With HSE06@PBE, we obtain for Mg2Zn2S3Se (P3m1) a calculated Eg (direct) of 2.904 eV.